## Ti₃Ni₄ (R3̄, #148), Zr_Ni (8-fold site), 12.5% Zr doping
vdW-DF2 results
density of states within about 0.4 eV of the Fermi energy: 1.096 states/eV per atom

## Sr₂MgAg₃Bi₄ (P4̄m2, #115), neutral Mgᵢ, 30-atom supercell
r²SCAN results
density of states within about 0.4 eV of the Fermi energy: 0.281 states/eV per atom

## Sn₆GeSi₅ (Pm, #6), Al_Si (site 3 of 5), 1/10 substitution
HISS results
density of states within about 0.4 eV of the Fermi energy: 0.142 states/eV per atom

## Ti₂CAs (P6₃/mmc, #194), Al_As, 25% Al doping
HSE results
density of states within about 0.4 eV of the Fermi energy: 0.412 states/eV per atom

## WPt8 (I4/mmm), Pd substituting for Pt (next to 10 Pt and 2 W), 1 in 24
r²SCAN results
density of states within about 0.4 eV of the Fermi energy: 0.787 states/eV per atom

## Sc₄As₃S (Cmmm, #65), neutral S_As (site 1 of 2), 32-atom supercell
GGA-PBEsol results
density of states within about 0.4 eV of the Fermi energy: 0.293 states/eV per atom

## AlB2-type NbB₂ (P6/mmm, #191), Y_Nb, 6.25% Y doping
GGA-PBEsol results
density of states within about 0.4 eV of the Fermi energy: 0.311 states/eV per atom

## Ti₄Ge₂AlPb (P2/m, #10)
HSE12 results
density of states within about 0.4 eV of the Fermi energy: 0.373 states/eV per atom

## Mn₃FeNi₁₂ (Cmmm, #65), neutral Hᵢ, 32-atom supercell
HSE results
density of states within about 0.4 eV of the Fermi energy: 0.188 states/eV per atom
DOS spin polarization near EF: -0.04 %
M_tot per cell: 46.1 μB
largest local magnetic moment (spin contribution): 3.884 μB

## Mg2La3Al7 (R-3m), In substituting for Al (7-fold site), 1 in 28
r²SCAN+D3(BJ) results
density of states within about 0.4 eV of the Fermi energy: 0.403 states/eV per atom

## Mg₃Sc₄Al (P4/mmm, #123), neutral Al_Mg (14-fold site), 32-atom supercell
GGA-PBEsol results
density of states within about 0.4 eV of the Fermi energy: 0.886 states/eV per atom

## Mg3Rh3In (R-3m)
TPSS results
density of states within about 0.4 eV of the Fermi energy: 0.303 states/eV per atom

## Ti₈RuIr₁₅Al₈ (I4̄m2, #119)
SOGGA results
density of states within about 0.4 eV of the Fermi energy: 0.285 states/eV per atom

## Co2CuAl3 (P4/mmm), Ni substituting for Cu, 1 in 4
r²SCAN results
density of states within about 0.4 eV of the Fermi energy: 0.391 states/eV per atom

## CoAl₅ (P3m1, #156), neutral V_Al (site 2 of 10), 48-atom supercell
r²SCAN results
density of states within about 0.4 eV of the Fermi energy: 0.410 states/eV per atom
DOS spin polarization near EF: -16.00 %
M_tot per cell: 7.661 μB
largest local magnetic moment (spin contribution): 1.376 μB

## Heusler Co2MnGa (Fm-3m), As substituting for Mn, 12.5% As
GGA-PBEsol results
density of states within about 0.4 eV of the Fermi energy: 0.642 states/eV per atom
DOS spin polarization near EF: 56.09 %
M_tot per cell: 30.58 μB
largest local magnetic moment (spin contribution): 2.768 μB

## RuCo5Cu2 (Immm)
GGA-PBEsol results
density of states within about 0.4 eV of the Fermi energy: 1.335 states/eV per atom
DOS spin polarization near EF: -41.11 %
largest local magnetic moment (spin contribution): 1.409 μB

## LaPd2Al2 (P4/nmm), Ag substituting for Pd (4-fold site), 1 in 16
HSE results
density of states within about 0.4 eV of the Fermi energy: 0.596 states/eV per atom

## CaNi4B (P6/mmm), C substituting for B, 1 in 6
HISS results
density of states within about 0.4 eV of the Fermi energy: 0.330 states/eV per atom

## Ti₆Pt₇Al₁₆ (Fm3̄m, #225), Si_Al (13-fold site), 1/16 substitution
r²SCAN+SOC results
density of states within about 0.4 eV of the Fermi energy: 0.280 states/eV per atom

## TiFe₂Zn₂₀ (Fd3̄m, #227)
r²SCAN results
density of states within about 0.4 eV of the Fermi energy: 0.312 states/eV per atom
GH: 64.83 GPa
modulus of elasticity (Hill average): 163.6 GPa
elastic stiffness c11: 192.9 GPa
elastic stiffness c12: 75.10 GPa
elastic stiffness c44: 69.09 GPa

## Ag₃CuCo₂Sn₂ (R3̄m, #166), neutral V_Sn, 32-atom supercell
vdW-DF-C09 results
density of states within about 0.4 eV of the Fermi energy: 0.727 states/eV per atom
DOS spin polarization near EF: -37.31 %
largest local magnetic moment (spin contribution): 0.997 μB

## Ba2Pt3AgSn4 (P-4m2), Zn substituting for Sn (site 1 of 3), 1 in 16
HSE results
density of states within about 0.4 eV of the Fermi energy: 0.428 states/eV per atom

## TiAl3-type Pd₃In, Ca_Pd (site 2 of 2), 1/24 substitution
r²SCAN results
density of states within about 0.4 eV of the Fermi energy: 0.383 states/eV per atom

## Mn₅ZnGa₄ (P4/mmm, #123), Ge_Ga (site 1 of 2), 5% Ge doping
DFT-LDA results
density of states within about 0.4 eV of the Fermi energy: 0.650 states/eV per atom
DOS spin polarization near EF: -23.84 %
M_tot per cell: 58.1 μB
largest local magnetic moment (spin contribution): 2.377 μB

## ordered Ta₂.₅Nb₀.₅Rh (P4̄m2, #115), neutral V_Ta (site 1 of 2), 32-atom supercell
r²SCAN+SOC results
density of states within about 0.4 eV of the Fermi energy: 0.705 states/eV per atom

## Pt₆Ni₅Si (C2/m, #12), Ag_Ni (site 3 of 3), 1/15 substitution
SCAN+rVV10 results
remark: doubtful
density of states within about 0.4 eV of the Fermi energy: 0.509 states/eV per atom
M_tot per cell: 18.57 μB

## Cd₄SnS₃Te₂ (Cm, #8), neutral V_Te (next to 3 Cd and 3 Sn), 30-atom supercell
r²SCAN+SOC results
density of states within about 0.4 eV of the Fermi energy: 0.153 states/eV per atom

## UCrC₂ (Pnma, #62), Si_C (6-fold site), 1/16 substitution
GGA-PBEsol results
density of states within about 0.4 eV of the Fermi energy: 0.989 states/eV per atom

## Cu3SbSe4 (P-43m), As substituting for Sb, 1 in 4
GGA-PBEsol results
density of states within about 0.4 eV of the Fermi energy: 0.456 states/eV per atom

## Ti₄N (Pm3̄m, #221), F_N, 12.5% F doping
optPBE-vdW results
density of states within about 0.4 eV of the Fermi energy: 1.016 states/eV per atom

## MgAu14Al (P4/mmm)
GGA-PBEsol results
density of states within about 0.4 eV of the Fermi energy: 0.320 states/eV per atom